{"formula": "d-type potassium copper trifluoride", "xc": "r²SCAN+U", "potassium electric field gradient (Vzz) [×10²¹ V/m²]": -0.09, "EFG asymmetry (K)": 0.00, "magnitude of the K quadrupole coupling constant [MHz]": 0.132, "highest ν_NQR(K) [MHz]": 0.066, "copper electric field gradient (Vzz) [×10²¹ V/m²]": -21.9, "EFG asymmetry (Cu)": 0.56}
{"formula": "SrCaAgGa", "sg": "Amm2", "xc": "DFT-r2SCAN", "strontium electric field gradient (Vzz) [×10²¹ V/m²]": 1.73, "EFG asymmetry (Sr)": 0.68, "magnitude of the Sr quadrupole coupling constant [MHz]": 12.7, "highest ν_NQR(Sr) [MHz]": 2.04, "calcium electric field gradient (Vzz) [×10²¹ V/m²]": 1.61, "EFG asymmetry (Ca)": 0.39}
{"formula": "La2Pt3AgAs4", "sg": "P-4m2", "xc": "DFT-r2SCAN", "lanthanum electric field gradient (Vzz) [×10²¹ V/m²]": 2.40, "EFG asymmetry (La)": 0.63, "magnitude of the La quadrupole coupling constant [MHz]": 12.0, "highest ν_NQR(La) [MHz]": 2.46, "silver electric field gradient (Vzz) [×10²¹ V/m²]": 0.03}
{"formula": "HfTi2Ni3PdAs4", "sg": "Pm", "xc": "DFT-r2SCAN", "hafnium electric field gradient (Vzz) [×10²¹ V/m²]": 11.9, "EFG asymmetry (Hf)": 0.97, "magnitude of the Hf quadrupole coupling constant [MHz]": 969, "highest ν_NQR(Hf) [MHz]": 187}
{"formula": "K2Fe2O(C2O4)2Cl2·4H2O", "sg": "Fdd2", "xc": "r²SCAN+U+rVV10", "chlorine electric field gradient (Vzz) [×10²¹ V/m²]": 6.62, "EFG asymmetry (Cl)": 0.46, "magnitude of the Cl quadrupole coupling constant [MHz]": 13.1, "highest ν_NQR(Cl) [MHz]": 6.77}
{"formula": "Cs2SnO2", "sg": "P2_12_12_1", "xc": "r²SCAN+rVV10", "tin electric field gradient (Vzz) [×10²¹ V/m²]": -24.1, "EFG asymmetry (Sn)": 0.35}
{"formula": "Rb3Ba2UO6", "sg": "C2/m", "xc": "r²SCAN+U", "barium electric field gradient (Vzz) [×10²¹ V/m²]": 18.7, "EFG asymmetry (Ba)": 0.02, "magnitude of the Ba quadrupole coupling constant [MHz]": 107, "highest ν_NQR(Ba) [MHz]": 53.3}
{"formula": "CsTlAl2Cl8", "sg": "R-3", "xc": "r²SCAN+rVV10", "aluminum electric field gradient (Vzz) [×10²¹ V/m²]": -0.142, "EFG asymmetry (Al)": 0.00, "magnitude of the Al quadrupole coupling constant [MHz]": 0.503, "highest ν_NQR(Al) [MHz]": 0.151}
{"formula": "K2NaLiI4", "sg": "Imma", "xc": "r²SCAN+rVV10", "sodium electric field gradient (Vzz) [×10²¹ V/m²]": -0.21, "EFG asymmetry (Na)": 0.24, "magnitude of the Na quadrupole coupling constant [MHz]": 0.518, "highest ν_NQR(Na) [MHz]": 0.261, "lithium electric field gradient (Vzz) [×10²¹ V/m²]": -0.016, "EFG asymmetry (Li)": 0.48}
{"formula": "Rb2ThSe3", "sg": "C2/m", "xc": "r²SCAN+rVV10", "thorium electric field gradient (Vzz) [×10²¹ V/m²]": 2.54, "EFG asymmetry (Th)": 0.60, "magnitude of the Th quadrupole coupling constant [MHz]": 191, "highest ν_NQR(Th) [MHz]": 54.0}
{"formula": "Sr4CrN4", "sg": "Pnma", "xc": "DFT-r2SCAN", "chromium electric field gradient (Vzz) [×10²¹ V/m²]": 12.6, "EFG asymmetry (Cr)": 0.30, "magnitude of the Cr quadrupole coupling constant [MHz]": 45.7, "highest ν_NQR(Cr) [MHz]": 23.2}
{"formula": "Ba2Zn2Si", "sg": "C2/m", "xc": "DFT-r2SCAN", "silicon electric field gradient (Vzz) [×10²¹ V/m²]": 0.66, "EFG asymmetry (Si)": 0.93}
{"formula": "Li3LaY2Te6", "sg": "C2/m", "xc": "r²SCAN+rVV10", "lanthanum electric field gradient (Vzz) [×10²¹ V/m²]": 0.97, "EFG asymmetry (La)": 0.48, "magnitude of the La quadrupole coupling constant [MHz]": 4.83, "highest ν_NQR(La) [MHz]": 1.01, "yttrium electric field gradient (Vzz) [×10²¹ V/m²]": -0.41, "EFG asymmetry (Y)": 0.40}
{"formula": "Ta2Nb6Mo", "sg": "P-1", "xc": "DFT-r2SCAN", "tantalum electric field gradient (Vzz) [×10²¹ V/m²]": 3.04, "EFG asymmetry (Ta)": 0.68, "magnitude of the Ta quadrupole coupling constant [MHz]": 233, "highest ν_NQR(Ta) [MHz]": 47.5, "molybdenum electric field gradient (Vzz) [×10²¹ V/m²]": -2.36, "EFG asymmetry (Mo)": 0.73}
{"formula": "K2TlPbBr6", "sg": "P2_1/c", "xc": "r²SCAN+rVV10", "potassium electric field gradient (Vzz) [×10²¹ V/m²]": -0.84, "EFG asymmetry (K)": 0.62, "magnitude of the K quadrupole coupling constant [MHz]": 1.22, "highest ν_NQR(K) [MHz]": 0.650, "thallium electric field gradient (Vzz) [×10²¹ V/m²]": 3.02, "EFG asymmetry (Tl)": 0.22}
{"formula": "SrAlVO5", "sg": "C2/c", "xc": "DFT-r2SCAN", "strontium electric field gradient (Vzz) [×10²¹ V/m²]": 9.60, "EFG asymmetry (Sr)": 0.23, "magnitude of the Sr quadrupole coupling constant [MHz]": 70.8, "highest ν_NQR(Sr) [MHz]": 11.8, "aluminum electric field gradient (Vzz) [×10²¹ V/m²]": -6.53, "EFG asymmetry (Al)": 0.28}
{"formula": "BaCrTe3", "sg": "Pbcm", "xc": "r²SCAN+rVV10", "barium electric field gradient (Vzz) [×10²¹ V/m²]": -4.60, "EFG asymmetry (Ba)": 0.25, "magnitude of the Ba quadrupole coupling constant [MHz]": 26.2, "highest ν_NQR(Ba) [MHz]": 13.3, "chromium electric field gradient (Vzz) [×10²¹ V/m²]": -0.66, "EFG asymmetry (Cr)": 0.62}
{"formula": "Ti3Si", "sg": "I4/mmm", "xc": "DFT-r2SCAN", "silicon electric field gradient (Vzz) [×10²¹ V/m²]": 0.48, "EFG asymmetry (Si)": 0.00}
{"formula": "ScZrRuAg", "sg": "P4mm", "xc": "DFT-r2SCAN", "silver electric field gradient (Vzz) [×10²¹ V/m²]": -0.85, "EFG asymmetry (Ag)": 0.00}
{"formula": "NaCd2Cl5", "sg": "Cmcm", "xc": "r²SCAN+rVV10", "sodium electric field gradient (Vzz) [×10²¹ V/m²]": -0.128, "EFG asymmetry (Na)": 0.49, "magnitude of the Na quadrupole coupling constant [MHz]": 0.321, "highest ν_NQR(Na) [MHz]": 0.167, "cadmium electric field gradient (Vzz) [×10²¹ V/m²]": 4.52, "EFG asymmetry (Cd)": 0.25}
{"formula": "C12H36GaI3O6S6", "sg": "R-3", "xc": "r²SCAN+rVV10", "gallium electric field gradient (Vzz) [×10²¹ V/m²]": 0.52, "EFG asymmetry (Ga)": 0.00, "magnitude of the Ga quadrupole coupling constant [MHz]": 2.16, "highest ν_NQR(Ga) [MHz]": 1.08, "oxygen electric field gradient (Vzz) [×10²¹ V/m²]": 17.1, "EFG asymmetry (O)": 0.26}
{"formula": "CaLaMg2Co", "sg": "P4/mmm", "xc": "DFT-r2SCAN", "calcium electric field gradient (Vzz) [×10²¹ V/m²]": 0.56, "EFG asymmetry (Ca)": 0.00, "magnitude of the Ca quadrupole coupling constant [MHz]": 0.557, "highest ν_NQR(Ca) [MHz]": 0.119, "lanthanum electric field gradient (Vzz) [×10²¹ V/m²]": 8.48, "EFG asymmetry (La)": 0.00}
{"formula": "Ag4Cl3F2", "sg": "C2/c", "xc": "DFT-r2SCAN", "fluorine electric field gradient (Vzz) [×10²¹ V/m²]": 9.63, "EFG asymmetry (F)": 0.23}
{"formula": "Cs2BeGeSe4", "sg": "Fddd", "xc": "r²SCAN+rVV10", "cesium electric field gradient (Vzz) [×10²¹ V/m²]": 6.30, "EFG asymmetry (Cs)": 0.10, "magnitude of the Cs quadrupole coupling constant [MHz]": 0.522, "highest ν_NQR(Cs) [MHz]": 0.112, "beryllium electric field gradient (Vzz) [×10²¹ V/m²]": 0.023, "EFG asymmetry (Be)": 0.22}
{"formula": "Eu2AgGa7", "sg": "P-4m2", "xc": "DFT-r2SCAN", "europium electric field gradient (Vzz) [×10²¹ V/m²]": -3.85, "EFG asymmetry (Eu)": 0.93, "magnitude of the Eu quadrupole coupling constant [MHz]": 84.2, "highest ν_NQR(Eu) [MHz]": 22.5, "silver electric field gradient (Vzz) [×10²¹ V/m²]": -5.29, "EFG asymmetry (Ag)": 0.00}
{"formula": "TlBeCl3", "sg": "C2/m", "xc": "r²SCAN+rVV10", "thallium electric field gradient (Vzz) [×10²¹ V/m²]": 4.03, "EFG asymmetry (Tl)": 0.58, "beryllium electric field gradient (Vzz) [×10²¹ V/m²]": -0.23, "EFG asymmetry (Be)": 0.91, "magnitude of the Be quadrupole coupling constant [MHz]": 0.295, "highest ν_NQR(Be) [MHz]": 0.167}
{"formula": "NaAg2LuF8", "sg": "I422", "xc": "DFT-r2SCAN", "sodium electric field gradient (Vzz) [×10²¹ V/m²]": 0.52, "EFG asymmetry (Na)": 0.00, "magnitude of the Na quadrupole coupling constant [MHz]": 1.31, "highest ν_NQR(Na) [MHz]": 0.657, "silver electric field gradient (Vzz) [×10²¹ V/m²]": -12.4, "EFG asymmetry (Ag)": 0.01}
{"formula": "MnScInS3", "sg": "Pnma", "xc": "DFT-r2SCAN", "manganese electric field gradient (Vzz) [×10²¹ V/m²]": -6.90, "EFG asymmetry (Mn)": 0.08, "magnitude of the Mn quadrupole coupling constant [MHz]": 55.1, "highest ν_NQR(Mn) [MHz]": 16.5, "scandium electric field gradient (Vzz) [×10²¹ V/m²]": -0.69, "EFG asymmetry (Sc)": 0.53}
{"formula": "Sc6Mg5Al", "sg": "Cmmm", "xc": "DFT-r2SCAN", "aluminum electric field gradient (Vzz) [×10²¹ V/m²]": 0.20, "EFG asymmetry (Al)": 0.29, "magnitude of the Al quadrupole coupling constant [MHz]": 0.718, "highest ν_NQR(Al) [MHz]": 0.212}
{"formula": "CsK2CuO2", "sg": "I4/mmm", "xc": "DFT-r2SCAN", "cesium electric field gradient (Vzz) [×10²¹ V/m²]": -13.0, "EFG asymmetry (Cs)": 0.00, "magnitude of the Cs quadrupole coupling constant [MHz]": 1.08, "highest ν_NQR(Cs) [MHz]": 0.232, "potassium electric field gradient (Vzz) [×10²¹ V/m²]": 5.89, "EFG asymmetry (K)": 0.00}
{"formula": "La3Ni4Zn4", "sg": "Immm", "xc": "DFT-r2SCAN", "zinc electric field gradient (Vzz) [×10²¹ V/m²]": -2.26, "EFG asymmetry (Zn)": 0.18, "magnitude of the Zn quadrupole coupling constant [MHz]": 6.68, "highest ν_NQR(Zn) [MHz]": 1.99}
{"formula": "Ti5MoBi2", "sg": "I4/mmm", "xc": "DFT-r2SCAN", "molybdenum electric field gradient (Vzz) [×10²¹ V/m²]": 12.4, "EFG asymmetry (Mo)": 0.00, "magnitude of the Mo quadrupole coupling constant [MHz]": 6.61, "highest ν_NQR(Mo) [MHz]": 1.98, "bismuth electric field gradient (Vzz) [×10²¹ V/m²]": -1.22, "EFG asymmetry (Bi)": 0.00}